DFT results

(11-20)-oriented rhombohedral Ge3Si6C surface (R3m, No. 160), 5.6 Å film by SevenNet-l3i5 (machine-learned potential) (remark: doubtful: the cells may differ in a second way, such as a distortion that only some of them made, so their differences needn't come from the stated change) → surface energy 0.6 J/m2
TaVSi (P4/nmm), (100) surface, 5.3 Å film by MS0 (remark: doubtful: it includes the strain energy of another functional's geometry) → surface energy 2.9 J/m2
tetragonal Pb4Sb2O (I4mm, No. 107) by r2SCAN → calculated density 8.957 g/cc, ⟨d_NN⟩ 2.713 Å, cell length a 4.869 Å, c lattice constant 17.02 Å, mean shortest distance from Pb to any other atom 2.580 Å
(11-20)-oriented hexagonal SrAl2 surface (P6/mmm, No. 191), 13.9 Å film by PET-OMat-S (machine-learned potential) → surface energy 1.0 J/m2
(10-10)-oriented trigonal ordered PbSn2S1.5Se1.5 surface (P-3m1, No. 164), 10.8 Å film by r²SCAN+rVV10 → ionisation energy 4.7 eV
orthorhombic Ba2Pt4Ga3Sb (C222, No. 21), neutral Ga vacancy defect (4-fold site), 30-atom cell, from the pure elements by HSE06 (remark: doubtful: it includes the strain energy of another functional's geometry) → E_f 1.1 eV
orthorhombic LaCu2Sb2 (Cmme, No. 67) by PBEsol → DOS near E_F (about ±0.4 eV) 0.304 states/eV per atom
(11-20)-oriented rhombohedral InSbSe2 surface (R-3m, No. 166), 14.6 Å film by LDA → vacuum work function 4.3 eV
rhombohedral Ta2WB6 (R-3m, No. 166) by HSE06 → computed band gap E_g 0.0 eV
silicon(IV) oxide, (10-11)-oriented slab, about 14 Å thick, with Se for the outermost O by HSE06 → ionisation energy 6.8 eV
(001)-oriented orthorhombic SrIrIn2 surface (Cmcm, No. 63), 16.1 Å film by r2SCAN → vacuum work function 3.8 eV
(110)-oriented tetragonal BaGeP2 surface (I-42d, No. 122), 15.2 Å film by r²SCAN+SOC → electron affinity (EA) 2.8 eV
(110)-oriented orthorhombic CoCuInBi surface (Pmc21, No. 26), 16.1 Å film by r2SCAN (remark: doubtful: it includes the strain energy of another functional's geometry) → surface energy 0.4 J/m2
tetragonal AgCu2MnSe4 (I-42m, No. 121) by PBEsol+DMFT → largest screened d-shell local moment in the paramagnetic phase 2.742 Bohr magnetons, maximum instantaneous local moment of a d shell 3.147 Bohr magnetons
Ta4Rh5In (P4/mmm) by PBEsol → V/N 16 A^3/atom
(110)-oriented tetragonal Zr2Ta3C5 surface (I4/mmm, No. 139), 9.1 Å film by PBEsol → DOS near E_F (about ±0.2 eV) 0.237 states/eV per atom
SrY2S3 (P-3m1), (11-20) surface, 4.0 Å film by r2SCAN → vacuum work function 2.2 eV
Nb2CSe2 (P-3m1) by r2SCAN (remark: doubtful: it includes the strain energy of another functional's geometry) → ΔH_f -0.9 eV per atom
trigonal Nb6Mn3O11 (P-3m1, No. 164), neutral Nb vacancy defect, 40-atom cell by r²SCAN+rVV10 (remark: not the ground state) → total magnetization of the cell 29 Bohr magnetons, maximum site-projected spin moment 4.349 Bohr magnetons
cubic Mn2CoGe (F-43m, No. 216), substitutional Au impurity at the Co site, 1 in 8 by PBEsol → ΔE_sub 2.1 eV
Zr6AuBi2 (P31m), Sc substituting for Zr (11-fold site), 1 in 18 by HSE06 → ΔE_sub -0.1 eV
rhombohedral V5Al2C3 (R-3m, No. 166) by r2SCAN → cell length a 2.896 Å, c lattice constant 46.45 Å
orthorhombic TiPt5Au3 (Imm2, No. 44) by r²SCAN+SOC → computed band gap E_g 0.0 eV
trigonal ordered Ta0.5Nb0.5WCo6 (P3m1, No. 156) by r2SCAN → DOS near E_F (about ±0.4 eV) 0.814 states/eV per atom